Simulation summary

Within PET-OMAD-S (machine-learned potential), WNb (space group P4/mmm) is found to have a configurational energy (Fd3̄m ordering taken as zero) of 17.72 meV per atom.